First-principles data

CaMgFeH6 (space group F-43m) | LDA (remark: without LO-TO splitting) | maximum zone-center phonon frequency (no LO-TO splitting): 1838 cm-1